Computed values

Within r²SCAN, BaZrN2 (P4/nmm) is found to have a volume of 18.3 Å³ per atom.